compound  case  functional  remark  result
gaseous SnCl2(OH)2  name: dichlorodihydroxotin  PBE0-D3(BJ)//ωB97X-D3(BJ)  not checked against measurements  vertical ionization potential 11.44 eV; adiabatic IP 10.68 eV; EA_vert 0.78 eV; adiabatic electron affinity EA_ad 2.02 eV; vertical detachment energy of the anion 3.49 eV
gaseous AlMe(NMe3)  name: methyl(trimethylamine)aluminium  PBE0-D3(BJ)//ωB97X-D3(BJ)  not checked against measurements  vertical ionization potential 6.19 eV; adiabatic IP 5.83 eV